formula	case	theory	remark	calculated harmonic O-H stretch frequency [cm⁻¹]	oxygen–hydrogen bond length [Å]	net Bader charge of H [e]
interstitial H in amorphous In-Ga oxide (In:Ga = 2:1)	charge +1, as a hydroxyl whose O is bonded to Ga at 1.95 Å, Ga at 2.03 Å, In at 2.32 Å, with the next O 1.78 Å from H	r²SCAN	a learned potential made the glass; this method's wavenumbers just missed their lab check	3148	0.994	0.62
interstitial hydrogen in amorphous indium gallium zinc oxide (In:Ga:Zn = 2:1:1)	q = -1, hydroxyl, d(O–Ga) = 1.92 Å, d(O–Zn) = 2.03 Å, d(O–In) = 2.35 Å, d(H···O) = 2.05 Å to the next O	r²SCAN	a learned potential made the glass; this method's wavenumbers just missed their lab check	3536	0.975	0.60
interstitial H in amorphous InGaZnO4	charge +1, as a hydroxyl whose O is bonded to Zn at 1.95 Å, In at 2.11 Å, In at 2.41 Å, with the next O 1.81 Å from H	r²SCAN	a learned potential made the glass; this method's wavenumbers just missed their lab check	3452	0.979	0.60
interstitial H in amorphous In-Ga-Zn oxide (In:Ga:Zn = 5:1:3)	charge +1, as a hydroxyl whose O is bonded to Zn at 2.01 Å, In at 2.11 Å, with the next O 1.82 Å from H	r²SCAN	a learned potential made the glass; this method's wavenumbers just missed their lab check	3374	0.983	0.61
H interstitial in an amorphous In-Ga mixed oxide (In:Ga = 1:5 by moles of metal)	q = +1, O–H group with O–In = 2.17, 2.30, 2.40 Å and H···O = 2.32 Å to the next O	r²SCAN	a learned potential made the glass; this method's wavenumbers just missed their lab check	3680	0.969	0.59
interstitial hydrogen in amorphous indium gallium zinc oxide (In:Ga:Zn = 3:2:1)	q = -1, hydroxyl, d(O–Zn) = 2.06 Å, d(O–Ga) = 2.11 Å, d(O–In) = 2.49 Å, d(H···O) = 1.96 Å to the next O	r²SCAN	a learned potential made the glass; this method's wavenumbers just missed their lab check	3608	0.970	0.57
interstitial hydrogen in amorphous indium gallium zinc oxide (In:Ga:Zn = 1:3:2)	total charge +1, hydroxyl O with neighbours Zn (2.07 Å) and In (2.12 Å), 2.01 Å between H and the next O	r²SCAN	a learned potential made the glass; this method's wavenumbers just missed their lab check	3552	0.974	0.58
interstitial hydrogen in amorphous indium gallium zinc oxide (In:Ga:Zn = 5:1:6)	charge state +1, H forms a hydroxyl on an O with two In neighbours (2.06, 2.42 Å), nearest other O 1.79 Å from H	r²SCAN	a learned potential made the glass; this method's wavenumbers just missed their lab check	3341	0.983	0.61
interstitial H in amorphous Ga-Zn oxide (Ga:Zn = 5:1)	charge -1, as a hydroxyl whose O is bonded to Ga at 1.93 Å, Zn at 2.02 Å, with the next O 2.46 Å from H	r²SCAN	a learned potential made the glass; this method's wavenumbers just missed their lab check	3726	0.966	0.58
interstitial hydrogen in amorphous indium gallium zinc oxide (In:Ga:Zn = 2:2:1)	total charge -1, hydroxyl O with neighbours Zn (2.08 Å) and In (2.11 Å), 2.2 Å between H and the next O	r²SCAN	a learned potential made the glass; this method's wavenumbers just missed their lab check	3680	0.968	0.58
interstitial hydrogen in amorphous indium gallium zinc oxide (In:Ga:Zn = 2:3:1)	total charge -1, hydroxyl O with neighbours Ga (1.93 Å) and In (2.14 Å), 1.74 Å between H and the next O	r²SCAN	a learned potential made the glass; this method's wavenumbers just missed their lab check	3410	0.977	0.61
interstitial hydrogen in amorphous indium gallium zinc oxide (In:Ga:Zn = 1:4:1)	total charge +1, hydroxyl O with neighbours Ga (1.87 Å) and In (2.25 Å), 2.42 Å between H and the next O	r²SCAN	a learned potential made the glass; this method's wavenumbers just missed their lab check	3670	0.971	0.61